Simulation summary

Sn3SbAs2 (space group Immm) | r²SCAN (remark: doubtful: it includes the strain energy of another functional's geometry) | ΔE_mix vs. Fm-3m SnAs and Fm-3m SnSb: 20.86 meV/atom